crystal, space group, functional, remark, energy of mixing from LiAlO2 and LiGaO2 in the P41212 structure [meV/atom]
GaAlLi2O4, #20, DFT (LDA), doubtful: it includes the strain energy of another functional's geometry, 3.819